Calculated properties

At the r2SCAN level, C3 Nb1 Zr2 in Immm shows a heat of formation of -0.9 eV atom⁻¹.
According to r2SCAN, Ag4 Hf1 Te4 in Pbam has a calculated energy gap of 0.1 eV.
According to r2SCAN, Ti5Si2C3 MAX phase has a magnetic moment of 0.0 μB per atom.
At the r2SCAN level, Ca3NiGe3 in C2/m shows a crystal density of 4.32 g/cc, an energy above the lowest-energy combination of other phases of 8 meV atom⁻¹, an energy of cohesion of 3.90 eV atom⁻¹ and a DOS(EF) of 0.36 per eV per atom.
According to r2SCAN, Ag2Al2Te3Se in C2 has a calculated energy gap of 1.6 eV.
At the r2SCAN+U level, Fe29InO40 in I-4 shows a magnetic moment of 0.7 μB per atom.
In the lab, Al1 H1 O2 (phase not stated) shows a density of 3.01 g/cm³. According to derived from the RPA on the volume (on r2SCAN's orbitals), Al1 H1 O2 in Cmc21 has a density (RPA) of 3.021 g/cc.
According to r2SCAN, Cs2 Hf1 S3 in Cmcm has a crystal density of 4.44 g/cc, an energy above the lowest-energy combination of other phases of -79 meV atom⁻¹ and an energy of cohesion of 4.54 eV atom⁻¹.
At the r2SCAN level, Ac1 Ga1 O3 in R-3c shows a crystal density of 9.30 g/cc, an energy above the lowest-energy combination of other phases of -46 meV atom⁻¹ and an energy of cohesion of 5.94 eV atom⁻¹.
At the r2SCAN level, Au15 Sc1 in Im-3m shows a heat of formation of -0.2 eV atom⁻¹.
At the r2SCAN level, Os1 Ti3 in Immm shows an atomic volume of 16 Å³/atom.
At the r2SCAN+U level, Bi3 Fe4 Gd1 O12 in Pm shows a shear modulus of 78 GPa and a Young's modulus E of 204 GPa.